Computed values

[r2SCAN] AgCuHgSiSe4 (space group #82), (101) face, terminated by half a plane of Hg over Se, from the bulk band edges: VBM depth below vacuum = 5.07 eV